Calculated properties

Formula	Case	Functional	Remark	Result
isolated neutral Mn–Y atom pair	lowest state found, E(AB) − E(A) − E(B)	scalar-relativistic ωB97M-V	not checked against measurements	interaction energy (0.25 Å apart) 10022.0 eV; interaction energy (0.3 Å apart) 6659.0 eV; interaction energy (0.35 Å apart) 4427.2 eV; interaction energy (0.4 Å apart) 3056.3 eV; interaction energy (0.45 Å apart) 2194.3 eV; interaction energy (0.5 Å apart) 1609.4 eV
isolated neutral Cs–Bi atom pair	lowest state found, E(AB) − E(A) − E(B)	scalar-relativistic r2SCAN	not checked against measurements; lacks spin-orbit coupling, which matters here	interaction energy (1.2 Å apart) 179.9 eV; interaction energy (1.3 Å apart) 124.0 eV; interaction energy (1.4 Å apart) 86.75 eV; interaction energy (1.5 Å apart) 61.18 eV; interaction energy (1.6 Å apart) 43.26 eV; interaction energy (1.8 Å apart) 21.50 eV
isolated neutral Fe–Pd atom pair	lowest state found, E(AB) − E(A) − E(B)	scalar-relativistic LDA	not checked against measurements	interaction energy (0.3 Å apart) 7693.2 eV; interaction energy (0.35 Å apart) 5165.7 eV; interaction energy (0.4 Å apart) 3587.4 eV; interaction energy (0.45 Å apart) 2566.2 eV; interaction energy (0.5 Å apart) 1886.9 eV; interaction energy (0.6 Å apart) 1010.4 eV
isolated neutral Fe–Cu atom pair	lowest state found, E(AB) − E(A) − E(B)	scalar-relativistic CCSD(T)	not checked against measurements	interaction energy (0.25 Å apart) 8051.5 eV; interaction energy (0.3 Å apart) 5208.3 eV; interaction energy (0.35 Å apart) 3558.3 eV; interaction energy (0.4 Å apart) 2484.2 eV; interaction energy (0.45 Å apart) 1700.3 eV; interaction energy (0.5 Å apart) 1186.6 eV
isolated neutral Ga–Cd atom pair	lowest state found, E(AB) − E(A) − E(B)	scalar-relativistic LDA	not checked against measurements	interaction energy (2.2 Å apart) -0.022 eV; interaction energy (2.4 Å apart) -0.534 eV; interaction energy (2.6 Å apart) -0.686 eV
isolated neutral H–S atom pair	lowest state found, E(AB) − E(A) − E(B)	scalar-relativistic r2SCAN	not checked against measurements	interaction energy (0.05 Å apart) 3331.3 eV; interaction energy (0.07 Å apart) 2141.0 eV; interaction energy (0.1 Å apart) 1286.5 eV; interaction energy (0.125 Å apart) 908.8 eV; interaction energy (0.15 Å apart) 671.8 eV; interaction energy (0.2 Å apart) 405.3 eV
an isolated pair of neutral Sr and Ba atoms	lowest electronic state found, relative to the separate atoms	scalar-relativistic ωB97M-V	not checked against measurements	interaction energy (1.4 Å apart) 69.76 eV; interaction energy (1.5 Å apart) 50.14 eV; interaction energy (1.6 Å apart) 36.63 eV; interaction energy (1.8 Å apart) 19.81 eV; interaction energy (2 Å apart) 10.87 eV; interaction energy (2.2 Å apart) 6.140 eV
an isolated pair of neutral Co and Ni atoms	lowest electronic state found, relative to the separate atoms	scalar-relativistic LDA	not checked against measurements	interaction energy (2 Å apart) -3.791 eV
isolated neutral Na–V atom pair	lowest state found, E(AB) − E(A) − E(B)	scalar-relativistic r2SCAN	not checked against measurements; r2SCAN's free V atom has a configuration that isn't the lowest in CCSD(T)	interaction energy (0.7 Å apart) 191.0 eV; interaction energy (0.8 Å apart) 126.6 eV; interaction energy (0.9 Å apart) 86.65 eV; interaction energy (1 Å apart) 57.33 eV; interaction energy (1.1 Å apart) 37.16 eV; interaction energy (1.2 Å apart) 23.91 eV
an isolated pair of neutral In and Hf atoms	lowest electronic state found, relative to the separate atoms	scalar-relativistic LDA	not checked against measurements; lacks spin-orbit coupling, which matters here	interaction energy (1.1 Å apart) 166.1 eV; interaction energy (1.2 Å apart) 108.5 eV; interaction energy (1.3 Å apart) 71.60 eV; interaction energy (1.4 Å apart) 47.60 eV; interaction energy (1.5 Å apart) 31.66 eV; interaction energy (1.6 Å apart) 20.75 eV
an isolated pair of neutral P and Cd atoms	lowest electronic state found, relative to the separate atoms	scalar-relativistic r2SCAN	not checked against measurements	interaction energy (1.2 Å apart) 45.67 eV; interaction energy (1.3 Å apart) 30.25 eV; interaction energy (1.4 Å apart) 20.09 eV; interaction energy (1.5 Å apart) 13.25 eV; interaction energy (1.6 Å apart) 8.589 eV; interaction energy (1.8 Å apart) 3.283 eV
isolated neutral Mg–P atom pair	lowest state found, E(AB) − E(A) − E(B)	scalar-relativistic ωB97M-V	not checked against measurements	interaction energy (0.4 Å apart) 874.4 eV; interaction energy (0.45 Å apart) 674.1 eV; interaction energy (0.5 Å apart) 521.6 eV; interaction energy (0.6 Å apart) 295.3 eV; interaction energy (0.7 Å apart) 173.6 eV; interaction energy (0.8 Å apart) 107.8 eV
an isolated pair of neutral He and Ag atoms	lowest electronic state found, relative to the separate atoms	scalar-relativistic MP2	not checked against measurements	interaction energy (2.2 Å apart) 0.315 eV; interaction energy (2.4 Å apart) 0.190 eV; interaction energy (2.6 Å apart) 0.111 eV; interaction energy (2.8 Å apart) 0.063 eV
an isolated pair of neutral V and W atoms	lowest electronic state found, relative to the separate atoms	scalar-relativistic Hartree-Fock	not checked against measurements; lacks spin-orbit coupling, which matters here	interaction energy (1 Å apart) 129.8 eV; interaction energy (1.1 Å apart) 78.96 eV; interaction energy (1.2 Å apart) 48.59 eV; interaction energy (1.3 Å apart) 30.42 eV; interaction energy (1.4 Å apart) 19.81 eV; interaction energy (1.5 Å apart) 13.33 eV
isolated neutral Mg–Sc atom pair	lowest state found, E(AB) − E(A) − E(B)	scalar-relativistic CCSD(T)	not checked against measurements	interaction energy (2 Å apart) 3.150 eV; interaction energy (2.2 Å apart) 1.915 eV
isolated neutral Y–Sb atom pair	lowest state found, E(AB) − E(A) − E(B)	scalar-relativistic LDA	not checked against measurements	interaction energy (2.2 Å apart) -1.755 eV; interaction energy (2.4 Å apart) -3.207 eV